Simulation summary

HSE06 with spin-orbit coupling where it matters, over all directions run on In₂CdGeN₄ [I-42m] finished: mean electron mass = 0.12 electron masses
r2SCAN+rVV10, without spin-orbit coupling, over all directions run on Zn₂MgS₃ [Cmc2₁] finished: mean electron mass = 0.24 electron masses
HSE06 with spin-orbit coupling where it matters, over all directions run on ZnMg₂S₃ [Cc] finished: mean electron mass = 0.26 electron masses
HSE06 with spin-orbit coupling where it matters, over all directions run on BaTe₃ [P-42₁m] finished: mean electron mass = 0.64 electron masses
HSE06 with spin-orbit coupling where it matters, over all directions run on ordered GeTe₀.₈Se₀.₂ [I4/mmm] finished: mean electron mass = 0.14 electron masses
HSE06 with spin-orbit coupling where it matters, over all directions run on ordered ZnTe₀.₁₂₅Se₀.₈₇₅ [F-43m] finished: mean electron mass = 0.14 electron masses
HSE06 with spin-orbit coupling where it matters, over all directions run on zinc-blende GaN [F-43m] finished: mean electron mass = 0.20 electron masses [lab value: electron mass 0.15 m_e (zincblende, band edge)]
HSE06 with spin-orbit coupling where it matters, over all directions run on BaSi2-type BaGe₂ finished: mean electron mass = 0.43 electron masses